[r²SCAN+rVV10] copper zinc germanium sulfide (001) (I-42m) with a diiron boride (001) (I4/mcm) overlayer: d_min (film–substrate) = 1.91 Å, interface dipole = 0.580 eV
[HSE06 with spin–orbit coupling] Zn0.375Mg0.625S0.75Se0.25/Zn0.8125Mg0.1875S0.625Se0.125Te0.25 heterostructure on a (001) GaAs substrate: CBM of Zn0.8125Mg0.1875S0.625Se0.125Te0.25 relative to Zn0.375Mg0.625S0.75Se0.25 = -0.193 eV, VBM of Zn0.375Mg0.625S0.75Se0.25 relative to Zn0.8125Mg0.1875S0.625Se0.125Te0.25 = -1.01 eV, theoretical band gap of Zn0.375Mg0.625S0.75Se0.25 = 3.52 eV, theoretical band gap of Zn0.8125Mg0.1875S0.625Se0.125Te0.25 = 2.32 eV
[a dielectric-dependent hybrid with spin–orbit coupling] calcium stannate/Sr0.5Ba0.5TiO3 heterostructure on a (001) Sr0.5Ba0.5TiO3 substrate: VBM of CaSnO3 relative to Sr0.5Ba0.5TiO3 = -1.07 eV, theoretical band gap of CaSnO3 = 5.01 eV, theoretical band gap of Sr0.5Ba0.5TiO3 = 3.29 eV
[r²SCAN+rVV10] zirconia(100) (P4_2/nmc) with a RbO(001) (Immm) overlayer, fit 2: work of separation = 0.249 J m-2, d_min (film–substrate) = 2.94 Å, interface dipole = -0.817 eV
[r²SCAN+rVV10] GaS on GaGeTe: interlayer binding energy per unit area = 12.4 meV/Å^2, separation between the two sheets = 3.75 Å, interface dipole = -0.0104 eV
[r²SCAN+rVV10] rubidium iodide (100) (Fm-3m) with a titanium nitride (100) (Fm-3m) overlayer (remark: this method failed a lab check: work of separation): work of separation = 0.328 J m-2
[r²SCAN with hybrid band edges] amorphous Hf0.9Be0.1O1.9 on GaN (remark: a learned potential made the glass; this method failed a lab check: barrier for electrons): CBM of Hf0.9Be0.1O1.9 relative to GaN = 1.85 eV
[r²SCAN+rVV10] Fm-3m LiI(110) on Cc Cu2SnS3(010): work of separation = 0.446 J m-2, d_min (film–substrate) = 2.35 Å, interface dipole = -0.434 eV
[r²SCAN+rVV10] sodium magnesium fluoride (001) (Pnma) with a calcium fluoride (110) (Fm-3m) overlayer: work of separation = 0.763 J m-2, d_min (film–substrate) = 2.26 Å, interface dipole = -0.206 eV
[a dielectric-dependent hybrid with spin–orbit coupling] β-In0.25Ga1.75O3/β-In0.5Ga1.5O3 on β-Al0.75In0.5Ga0.75O3(010): CBM of β-In0.5Ga1.5O3 relative to β-In0.25Ga1.75O3 = -0.233 eV, theoretical band gap of β-In0.25Ga1.75O3 = 4.74 eV, theoretical band gap of β-In0.5Ga1.5O3 = 4.45 eV
[r²SCAN+rVV10 with HSE06 band edges] lanthanum indate (100) (Pnma)/lead sesquioxide (10-1) (P2_1/c) junction: VBM of LaInO3 relative to Pb2O3 = -0.448 eV, CBM of LaInO3 relative to Pb2O3 = 1.91 eV
[r²SCAN+rVV10] Mo3Al2C(100) (P4_132) with a tin(100) (I4_1/amd) overlayer: work of separation = 2.56 J m-2, d_min (film–substrate) = 2.70 Å, contact potential = -0.183 eV
[r²SCAN+rVV10 with HSE06 band edges] Cmc21 Ge2ON2(110) on Pna21 ZnGeN2(010): VBM of Ge2ON2 relative to ZnGeN2 = -1.32 eV, CBM of Ge2ON2 relative to ZnGeN2 = -0.128 eV
[r²SCAN+rVV10 with HSE06 band edges] R-3c GaF3(01-12) on C2/m MgV2O6(001): VBM of GaF3 relative to MgV2O6 = -3.56 eV, CBM of GaF3 relative to MgV2O6 = 0.218 eV
[HSE06 with r²SCAN's spin-orbit shift] Mo0.25W0.75S2 on HfSe2: theoretical band gap of HfSe2 = 1.13 eV, theoretical band gap of Mo0.25W0.75S2 = 2.05 eV
[r²SCAN with HSE06 band edges] GaRu on zirconia (remark: a learned potential made the glass; doubtful): Schottky barrier to the valence band = 3.86 eV